Calculated properties

r2SCAN meta-GGA predicts that VMnAlC [P-3m1] has an unscreened plasma frequency of 3.39 eV, a v$_F$,rms of 3.35 ×10⁵ m/s, an electrical resistivity times electron MFP of 16.1 ×10⁻¹⁶ Ω m², a smallest intraband plasma frequency of 2.04 eV, a maximum plasma frequency of 3.89 eV and a resistivity × MFP along the best axis of 12.6 ×10⁻¹⁶ Ω m².